ZnAl$_{2}$SiP$_{4}$ (Pmc2$_{1}$)
functional: HSE06 with spin-orbit coupling
offset of the lowest direct bandgap above the fundamental bandgap (HSE06 hybrid functional with spin–orbit interaction): 0.07 eV
spin–orbit lowering of the HSE06 gap E$_{g}$: 0.01 eV